compound & symmetry & functional & lowest optical phonon frequency at Γ (imaginary shown as negative) [cm⁻¹] \\
\hline
HfNb5 & Cmmm & r2SCAN meta-GGA & 86.86 \\